Mn11O16 in P2 was studied in r²SCAN+U, where its maximum local magnetic moment equals 4.04 Bohr magnetons, its μ_0M_s equals 0.95 T and its ferromagnetic stabilization energy relative to the lowest competing magnetic order equals -8.3 meV per magnetic atom.